Relaxed structures from a DFT study of anatase TiO2 with 4 Sb for Ti and 1 Ti vacancy in 16 formula units; lowest arrangement found, stress-free

They can include metastable forms, forms that only their symmetry keeps from distorting, and reference structures, such as a clean host or a free molecule. Many lattices were held, and may come from another functional. Learned potentials proposed many of the starting structures, and made any amorphous part.

A crystal, started in the anatase structure (Ti11Sb4O32), loosely relaxed in PBEsol with the lattice free:
{"group": "C2", "cell": {"a": 10.846, "b": 10.843, "c": 9.603, "beta": 90.41}, "sites": [["O", "4c", 0.0005, 0.2475, 0.2944], ["O", "4c", 0.0007, 0.4976, 0.2444], ["O", "4c", 0.0015, 0.9991, 0.2075], ["O", "4c", 0.0023, 0.7508, 0.7051], ["O", "4c", 0.1216, 0.1222, 0.0457], ["O", "4c", 0.1225, 0.1211, 0.4575], ["O", "4c", 0.1229, 0.8777, 0.9534], ["O", "4c", 0.1236, 0.8737, 0.5429], ["O", "4c", 0.1259, 0.3725, 0.948], ["O", "4c", 0.1274, 0.6252, 0.4577], ["O", "4c", 0.1279, 0.626, 0.0424], ["O", "4c", 0.1281, 0.3693, 0.5361], ["O", "4c", 0.2453, 0.9983, 0.7056], ["O", "4c", 0.2491, 0.2506, 0.206], ["O", "4c", 0.2491, 0.5013, 0.7049], ["O", "4c", 0.2498, 0.7517, 0.2195], ["Sb", "4c", 0.1249, 0.6224, 0.2463], ["Sb", "4c", 0.2476, 0.2508, 0.9965], ["Ti", "2a", 0, 0.0021, 0], ["Ti", "2b", 0, 0.2476, 0.5], ["Ti", "2b", 0, 0.7514, 0.5], ["Ti", "4c", 0.1135, 0.3839, 0.7558], ["Ti", "4c", 0.1218, 0.1259, 0.2589], ["Ti", "4c", 0.1227, 0.88, 0.7473], ["Ti", "4c", 0.2465, 0.4912, 0.5092]]}

A crystal, started in the anatase structure (32 O, 4 Sb and 11 Ti atoms), relaxed in PBEsol with the lattice free:
47
Lattice="7.6807 -0.0015 0.0109 -0.0014 7.6282 0.0003 0.0136 0.0003 9.6693" pbc="T T T"
O 3.851 1.87 0.436
O 0.009 5.746 0.422
O 3.785 5.766 0.434
O 7.627 1.883 0.452
O 0.057 0.027 1.985
O 3.815 0.006 1.993
O 0.061 3.783 2.023
O 3.811 3.81 1.992
Ti 0.033 1.918 2.382
Ti 3.833 1.853 2.423
Sb 0.013 5.72 2.415
Ti 3.915 5.761 2.467
O 5.745 5.776 2.74
O 1.935 1.884 2.856
O 5.77 1.853 2.857
O 1.956 5.732 2.857
O 0.053 1.884 4.394
O 3.81 1.917 4.399
O 3.825 5.727 4.392
O 0.036 5.756 4.399
Ti 1.925 1.854 4.813
Ti 1.979 5.772 4.839
Sb 5.775 1.936 4.902
O 5.777 3.848 4.871
Ti 5.759 5.63 5.004
O 5.736 7.609 5.171
O 1.963 0.002 5.27
O 1.933 3.809 5.296
O 5.773 1.78 6.825
O 1.9 1.855 6.826
O 1.894 5.764 6.827
O 5.776 5.807 6.769
Ti 5.754 7.606 7.241
Ti 1.914 -0.001 7.336
Sb 1.895 3.806 7.302
O 0.016 3.818 7.737
O 3.808 3.828 7.68
O 0.011 7.594 7.696
O 3.822 7.585 7.703
O 1.919 0.054 9.249
O 5.755 0.001 9.277
O 1.899 3.77 9.364
Ti 7.637 0.036 9.613
Sb 3.856 3.822 9.641
O 5.768 3.841 9.601
Ti 7.509 3.787 9.579
Ti 3.857 7.618 9.615

A crystal, started in the anatase structure (32 O, 4 Sb and 11 Ti atoms), relaxed in r2SCAN+rVV10 with the lattice free:
47
Lattice="7.6772 -0.0013 0.0094 -0.0012 7.6233 0.0017 0.0118 0.0022 9.6037" pbc="T T T"
O 3.855 1.877 0.417
O 7.625 1.887 0.439
O 0.021 5.738 0.416
O 3.78 5.752 0.412
O 0.051 0.021 1.989
O 3.811 0.006 1.986
O 0.052 3.787 2.029
O 3.806 3.806 1.977
Ti 0.025 1.923 2.367
Ti 3.837 1.859 2.408
Sb 0.01 5.715 2.4
Ti 3.915 5.751 2.449
O 5.747 5.768 2.703
O 1.932 1.886 2.83
O 5.765 1.852 2.837
O 1.946 5.727 2.823
O 0.043 1.882 4.385
O 3.814 1.916 4.385
O 3.824 5.722 4.371
O 0.032 5.755 4.376
Ti 1.919 1.857 4.777
O 5.777 3.839 4.827
Ti 1.975 5.766 4.803
Sb 5.77 1.939 4.879
Ti 5.759 5.622 4.987
O 5.734 7.612 5.129
O 1.96 0.002 5.227
O 1.927 3.809 5.249
O 5.772 5.796 6.746
O 5.766 1.789 6.793
O 1.9 1.863 6.794
O 1.895 5.753 6.795
Sb 1.896 3.804 7.247
Ti 5.749 7.606 7.199
Ti 1.915 0.002 7.279
O 3.8 3.825 7.613
O 0.012 7.594 7.639
O 3.817 7.585 7.643
O 0.02 3.816 7.661
O 1.917 0.057 9.198
O 5.751 7.618 9.226
O 1.907 3.768 9.296
Ti 7.502 3.792 9.495
O 5.761 3.851 9.543
Ti 7.637 0.037 9.551
Sb 3.86 3.82 9.563
Ti 3.851 7.613 9.559

A crystal, started in the anatase structure (32 O, 4 Sb and 11 Ti atoms), relaxed in LDA with the lattice free:
47
Lattice="7.6143 -0.0019 0.0105 -0.0019 7.5682 0.0019 0.0131 0.0024 9.5794" pbc="T T T"
O 3.823 1.857 0.428
O 7.555 1.87 0.442
O 0.016 5.7 0.413
O 3.74 5.718 0.429
O 0.06 0.027 1.967
O 3.781 0.006 1.974
O 0.065 3.753 2.006
O 3.776 3.779 1.977
Ti 3.804 1.843 2.401
Ti 0.028 1.901 2.358
Sb 0.012 5.674 2.393
Ti 3.876 5.712 2.445
O 5.696 5.733 2.718
O 5.721 1.836 2.831
O 1.919 1.868 2.824
O 1.941 5.687 2.828
O 0.051 1.864 4.357
O 3.781 1.905 4.364
O 0.037 5.719 4.366
O 3.796 5.683 4.359
Ti 1.909 1.843 4.763
O 5.735 3.821 4.817
Ti 1.962 5.728 4.796
Sb 5.726 1.926 4.869
Ti 5.71 5.594 4.962
O 5.684 7.551 5.13
O 1.953 0.004 5.222
O 1.914 3.78 5.233
O 5.725 5.752 6.721
O 1.879 1.842 6.763
O 5.723 1.769 6.78
O 1.873 5.717 6.766
Sb 1.871 3.775 7.226
Ti 5.702 7.54 7.187
Ti 1.899 0.001 7.26
O 3.773 3.8 7.597
O 0.011 7.529 7.62
O 3.785 7.52 7.629
O 7.618 3.788 7.664
O 1.901 0.066 9.169
O 5.702 7.566 9.198
O 1.879 3.735 9.274
Ti 7.578 0.036 9.522
Sb 3.823 3.794 9.544
O 5.718 3.826 9.52
Ti 7.45 3.759 9.487
Ti 3.819 7.561 9.534
